Calculated properties

## (100) UBC surface (Cmcm, orthorhombic), 3.6 Å thick layer
HSE06 results
calculated band gap: 0.00 eV

## (11-20) Hf2CBi surface (P63/mmc, hexagonal), 3.4 Å thick layer
HSE06 results
calculated band gap: 0.00 eV

## In3Ga3Se4Te2 (Cm)
rev-vdW-DF2 results
calculated band gap: 0.27 eV

## SrBeSbH (P3m1), (11-20) surface, 12.6 Å film
HISS+SOC results
calculated band gap: 1.79 eV

## (010) IrYSi surface (Pnma, orthorhombic), 6.3 Å thick layer
HSE06 results
calculated band gap: 0.00 eV
lab value: bulk IrYSi (Pnma): band gap = 0 eV (a metal, no gap)

## BaGe7As6P6 (P-1)
revPBE0 results
calculated band gap: 2.06 eV

## (100) Cd5S4Se surface (I-4, tetragonal), 18.6 Å thick layer
HSE06 results
calculated band gap: 1.62 eV

## (11-20) Pt2YBaP2 surface (P-3m1, trigonal), 10.3 Å thick layer
HSE12s results
calculated band gap: 0.00 eV

## (10-10) Sn3CdSe4 surface (R-3m, rhombohedral), 6.0 Å thick layer
HISS results
calculated band gap: 0.39 eV

## (001) Ni2Mn surface (I41/amd, tetragonal), 5.4 Å thick layer
HSE06 results
calculated band gap: 0.00 eV

## Mg2NbPd3 (P4/mmm), (101) surface, 11.3 Å film
HSE06 results
calculated band gap: 0.00 eV

## AlAu4Y5 (P4/mmm, tetragonal)
HSE06 results
calculated band gap: 0.00 eV

## AgGeSiP3 (Cm), (010) surface, 5.6 Å film
WC results
calculated band gap: 0.00 eV

## Hg2NaKBr6 (R-3, rhombohedral)
LDA results
calculated band gap: 2.02 eV

## GaSF (R3m, rhombohedral)
HSE06+D3(BJ) results
calculated band gap: 4.61 eV

## (10-10) In3PdCa3Ge2 surface (P-62m, hexagonal), 6.3 Å thick layer
optB88-vdW results
calculated band gap: 0.00 eV

## KCN (Cc), (010) surface, 6.5 Å film
HSE12 results
calculated band gap: 6.74 eV

## Ag9Cu (P4/m), (110) surface, 18.0 Å film
r²SCAN+D3(BJ)-ATM+SOC results
calculated band gap: 0.00 eV

## Zn7S3Te4 (Imm2, orthorhombic)
PBEsol0 results
calculated band gap: 2.15 eV

## (100) Zr2N2O surface (I4/mmm, tetragonal), 10.0 Å thick layer
HSE06 results
calculated band gap: 3.13 eV

## (10-10) Ni2CoFe surface (P-3m1, trigonal), 6.4 Å thick layer
HISS results
calculated band gap: 0.00 eV

## (0001) Sn4Ni2Pd surface (R-3m, rhombohedral), 8.9 Å thick layer
GAM results
calculated band gap: 0.00 eV

## (100) Ga3Mn surface (P42/mnm, tetragonal), 6.2 Å thick layer
HSE06 results
calculated band gap: 0.00 eV

## Ga6PtNi3La (Amm2, orthorhombic)
LDA results
calculated band gap: 0.00 eV

## (11-20) SnCdPbS3 surface (P3m1, trigonal), 4.0 Å thick layer
HSE06 results
calculated band gap: 2.64 eV

## orthorhombic perovskite TiMgO3 (Pnma, orthorhombic)
TPSSh results
calculated band gap: 3.46 eV
lab value: TiMgO3 (geikielite, R-3): band gap = 3.7 eV

## RuRh3Co2 (P3m1), (11-20) surface, 6.6 Å film
r²SCAN results
calculated band gap: 0.00 eV

## Na2CN2 (C2/m), (010) surface, 9.9 Å film
HSE06 results
calculated band gap: 3.85 eV

## FeCrSr4O6 (C2/m, monoclinic)
HSE06 results
remark: not the ground state; doubtful: the run may have ended in a false, metastable or unconverged electronic or spin state
calculated band gap: 2.19 eV

## Rh2MnSi (I4/mmm, tetragonal)
PBEsol+DMFT results
calculated band gap: 0.00 eV

## Au3Ag2In (P-6m2), (11-20) surface, 5.9 Å film
HSE12s results
calculated band gap: 0.00 eV

## BiAg3S2Se2 (P1, triclinic)
HSE06 results
calculated band gap: 0.00 eV